{"compound": "GaSb", "system": "biaxially strained by -1.2% in the (111) plane", "method": "PBEsol", "total energy per atom referenced to zero strain [meV atom⁻¹]": 3.717, "average in-plane stress (tensile positive) [GPa]": -1.505}
{"compound": "Fr₂AsCl₅", "space_group": "I4mm", "system": "under biaxial strain of +1.5% in the (001) plane, other dimensions fixed", "method": "PBEsol", "total energy per atom referenced to zero strain [meV atom⁻¹]": 1.070, "average in-plane stress (tensile positive) [GPa]": 0.292}